Simulation summary

1. Pd<sub>4</sub>La<sub>3</sub> [R-3], r2SCAN-relaxed structure: r2SCAN + SOC + Boltzmann transport with a constant mean free path (remark: not checked against measurements) transverse orbital magnetoresistance Δρ/ρ at Bλ = 100 T nm (averaged over three axes) 3.4 %, transverse orbital magnetoresistance Δρ/ρ at Bλ = 1000 T nm (averaged over three axes) 95 %, relative resistivity change from orbital motion in a longitudinal magnetic field, averaged over three axes at Bℓ = 100 T nm 1.8 %, relative resistivity change from orbital motion in a longitudinal magnetic field, averaged over three axes at Bℓ = 1000 T nm 38 %
2. CsCl-type GaRh, r2SCAN-relaxed structure: r2SCAN + Boltzmann transport with a constant mean free path (remark: not checked against measurements) transverse orbital magnetoresistance Δρ/ρ at Bλ = 100 T nm (averaged over three axes) 0.48 %, transverse orbital magnetoresistance Δρ/ρ at Bλ = 1000 T nm (averaged over three axes) 22 %, relative resistivity change from orbital motion in a longitudinal magnetic field, averaged over three axes at Bℓ = 100 T nm 0.050 %, relative resistivity change from orbital motion in a longitudinal magnetic field, averaged over three axes at Bℓ = 1000 T nm 1.2 %
3. Pb<sub>4</sub>Pt [P4/nbm], r2SCAN-relaxed structure: r2SCAN + SOC + Boltzmann transport with a constant mean free path (remark: not checked against measurements) transverse orbital magnetoresistance Δρ/ρ at Bλ = 100 T nm (averaged over three axes) 3.3 %, transverse orbital magnetoresistance Δρ/ρ at Bλ = 1000 T nm (averaged over three axes) 84 %, relative resistivity change from orbital motion in a longitudinal magnetic field, averaged over three axes at Bℓ = 100 T nm 1.5 %, relative resistivity change from orbital motion in a longitudinal magnetic field, averaged over three axes at Bℓ = 1000 T nm 28 %
4. TaH<sub>2</sub> [Fm-3m], r2SCAN-relaxed structure: r2SCAN + Boltzmann transport with a constant mean free path (remark: not checked against measurements) transverse orbital magnetoresistance Δρ/ρ at Bλ = 100 T nm (averaged over three axes) 0.45 %, transverse orbital magnetoresistance Δρ/ρ at Bλ = 1000 T nm (averaged over three axes) 17 %, relative resistivity change from orbital motion in a longitudinal magnetic field, averaged over three axes at Bℓ = 100 T nm 0.10 %, relative resistivity change from orbital motion in a longitudinal magnetic field, averaged over three axes at Bℓ = 1000 T nm 3.9 %